Simulation summary

| Compound | Symmetry | Functional | Volume [Å³/atom] |
|---|---|---|---|
| Li2Cu2O3 | C2 | r2SCAN+U | 10 |